DFT results

Q: What does DD-PBE0 on HSE06 geometries give for a $\mathrm{Lu_{Hf}}$-$\mathrm{Sn_{Hf}}$ pair in monoclinic HfO$_2$ in P2$_1$/c (charge +1, spin 1, about C1 symmetry, nucleus: Sn with 6 O at 2.00 to 2.14 Å, part of the defect, 4.49 Å from the atom with the most spin)?
A: The spin density integrated over the atom's Voronoi cell is -0.007 electrons.